First-principles data

compound & space group & functional & remark & result & experiment \\
\hline
LaRh(010) (Cmcm)/AgGaSe2(110) (I-42d) & - & r2SCAN+rVV10 with HSE06 band edges & this method failed a lab check: a barrier's change between two metals on one substrate & electron barrier 0.0737 eV; hole barrier 1.31 eV & - \\
Pnma BaI2(100) on Fm-3m SrO(100) & - & r2SCAN+rVV10 & - & work of separation 0.202 J/m²; shortest distance across 3.51 Å; interface dipole -0.0226 eV & - \\
CuTe(001) (Pmmn) deposited on CaGeN2(100) (I-42d), coincidence cell 2 & - & r2SCAN+rVV10 & - & shortest distance across 2.09 Å; interface dipole 0.331 eV & - \\
BaTe(100) (Fm-3m) deposited on Si(110) (Fd-3m), coincidence cell 2 & - & r2SCAN+rVV10 & - & work of separation 0.636 J/m²; shortest distance across 2.73 Å; interface dipole -2.13 eV & - \\
Ti2GaC(0001) (P63/mmc) deposited on Nb2O5(100) (C2/c) & - & r2SCAN+rVV10 & - & shortest distance across 1.94 Å; interface dipole -0.242 eV & - \\
CoCr2O4(111) (Fd-3m)/4H SiC(10-10) heterojunction & - & r2SCAN+rVV10 with HSE06 band edges & - & valence offset (film less substrate) -0.755 eV; conduction offset (film less substrate) -0.0432 eV & - \\
Ca(111)/Ta2C(01−11) (anti-CdI2 type) & - & r2SCAN+rVV10 & - & work of separation 1.94 J/m²; work of adhesion (at most twice the metal's surface energy) 1.12 J/m²; contact angle 0 degrees; spacing 2.59 Å & - \\
Sb2S3(100) (Pnma) deposited on LaCuOS(102) (P4/nmm) & - & r2SCAN+rVV10 & - & work of separation 0.595 J/m²; shortest distance across 2.53 Å; interface dipole 0.157 eV & - \\
C(0001) (P63/mmc) deposited on CaGeN2(110) (I-42d) & - & r2SCAN+rVV10 & - & shortest distance across 3.05 Å; interface dipole -0.0620 eV & - \\
Ge/Ge0.84375Si0.15625 heterojunction, (001) orientation, at the in-plane lattice constant of Si0.75Ge0.25 & - & HSE06 with spin–orbit coupling & - & electron barrier from the first layer into the second -0.0791 eV; hole barrier from the first layer into the second 0.169 eV; computed first layer's gap 0.583 eV; computed second layer's gap 0.673 eV & - \\
cubic InAs & F-43m, No. 216 & r2SCAN+rVV10 & - & bulk modulus 60 GPa & bulk modulus = 60 GPa (zincblende) \\
SnS(100) (Pnma)/Sr2Ta2O7(010) (Cmcm) heterojunction & - & r2SCAN+rVV10 with HSE06 band edges & - & valence offset (film less substrate) 2.87 eV; conduction offset (film less substrate) -0.261 eV & - \\
Ba2OTe(001) (P4/nmm) deposited on Rb2SnCl6(100) (Fm-3m) & - & r2SCAN+rVV10 & - & work of separation 0.216 J/m²; shortest distance across 3.22 Å; interface dipole 0.153 eV & - \\
RbSmS2(10-14) (R-3m)/SiO2(10-10) (P3221) heterojunction & - & r2SCAN+rVV10 with HSE06 band edges & 4f levels left out & valence offset (film less substrate) 2.25 eV & - \\
Lu(10-10) (P63/mmc) deposited on Y3GaO6(110) (Cmc21) & - & r2SCAN+rVV10 & - & shortest distance across 2.11 Å; interface dipole 1.70 eV & - \\
L12 LiAl3 & - & r2SCAN & - & formation energy -0.08 eV/atom & - \\
CeO2(111) (Fm-3m)/BP(111)B (F-43m) heterojunction & - & r2SCAN+rVV10 with HSE06 band edges & - & valence offset (film less substrate) -2.70 eV; conduction offset (film less substrate) -1.17 eV & - \\
Hg0.1875Zn0.6875Cd0.125S0.1875Te0.8125/InAs0.5P0.1875Sb0.3125 heterojunction, (110) orientation, at the in-plane lattice constant of CdSe0.75Te0.25 & - & HSE06 with spin–orbit coupling & this method failed a lab check: barrier for electrons & electron barrier from the first layer into the second -0.694 eV & - \\
MnSb(10-10) (P63/mmc)/Ca2AsI(10-14) (R-3m) & - & r2SCAN+rVV10 with HSE06 band edges & this method failed a lab check: a barrier's change between two metals on one substrate & electron barrier 1.14 eV; hole barrier 0.964 eV & - \\
Ti2Se & P63/mmc, No. 194 & r2SCAN & - & density 5.52 g/cm³; energy above competing phases 117 meV/atom; cohesive energy 4.78 eV/atom; states at Fermi level 0.59 per eV per atom & - \\
BaMoO4(112) (I41/a)/Sb2TeSe2(0001) (R3m) heterojunction & - & r2SCAN+rVV10 with HSE06 band edges & - & valence offset (film less substrate) -2.97 eV; conduction offset (film less substrate) 2.05 eV & - \\
KNb0.5Ta0.5O3/KTaO3 heterojunction, (001) orientation, at the in-plane lattice constant of SrTiO3 & - & a dielectric-dependent hybrid with spin–orbit coupling & - & hole barrier from the first layer into the second 0.0979 eV; computed first layer's gap 3.38 eV; computed second layer's gap 3.85 eV & - \\
TiAl(110) (P4/mmm) deposited on GaAs(110) (F-43m), coincidence cell 2 & - & r2SCAN+rVV10 & this method failed a lab check: work of separation & work of separation 1.78 J/m² & - \\
BaTiO3(100) (P4mm) deposited on RuS2(100) (Pa-3) & - & r2SCAN+rVV10 & - & work of separation 0.942 J/m²; shortest distance across 2.62 Å & - \\
R-3m Pt3Te4(0001) on P-62m SrAs(10-10) & - & r2SCAN+rVV10 & this method failed a lab check: work of separation & work of separation 0.920 J/m² & - \\
Y2Ga7 & C2/m, No. 12 & r2SCAN & - & computed band gap 0.00 eV & - \\
ThTe(110) (Pm-3m)/InOF(100) (Fddd) & - & r2SCAN+rVV10 with HSE06 band edges & this method failed a lab check: a barrier's change between two metals on one substrate & electron barrier -0.659 eV; hole barrier 3.80 eV & - \\
Fm-3m BaF2(111) on Fm-3m KF(100) & - & r2SCAN+rVV10 & - & work of separation 0.394 J/m²; shortest distance across 2.55 Å; interface dipole 0.931 eV & - \\
GaP(110) (F-43m)/Al2O3(100) (C2/m) heterojunction & - & r2SCAN+rVV10 with HSE06 band edges & - & valence offset (film less substrate) 1.77 eV; conduction offset (film less substrate) -2.65 eV & - \\
Pnma SrIn2O4(001) on R-3m AgScO2(01-12) & - & r2SCAN+rVV10 & - & work of separation 1.23 J/m²; shortest distance across 2.06 Å; interface dipole -0.0696 eV & - \\
Rh(001)/CaWO4(001) (scheelite type) & - & r2SCAN+rVV10 & - & spacing 1.96 Å & - \\
TiSi2(010) (Cmcm) deposited on BaWO4(001) (I41/a) & - & r2SCAN+rVV10 & this method failed a lab check: work of separation & work of separation 1.39 J/m² & - \\